Simulation summary

monoclinic CdInGaSe₂Te₂ in C2, at a pressure of 4 GPa by PBEsol (remark: without LO-TO splitting) → ω_max(Γ) 248 cm⁻¹
orthorhombic cadmium zinc telluride Cd₃Zn₂Te₅ in Imm2 by Stillinger-Weber (force field) (remark: without LO-TO splitting) → ω_max(Γ) 267 cm⁻¹
hexagonal Xe in P6₃/mmc, at a pressure of 3 GPa by HSE06+D3 → lattice parameter a 4.006 Å, c 6.541 Å, calculated density 4.797 g/cm3, average nearest-neighbour interatomic distance 4.006 Å [expt.: Xe (fcc, Fm-3m) at ambient pressure: density = 3.54 g/cm³]
tetragonal magnesium iron oxide MgFeO₂ in P4/mmm by r2SCAN (remark: doubtful: the run may have ended in a false, metastable or unconverged electronic or spin state) → lattice parameter a 2.987 Å, c 4.288 Å